Calculated properties

Formula; Symmetry; Theory; Energy of mixing from CaGaAlS4 and CaGaAlSe4 in the Cmcm structure [meV/atom]
Ca2Ga2Al2Se7S; Pm; r2SCAN+rVV10; -0.376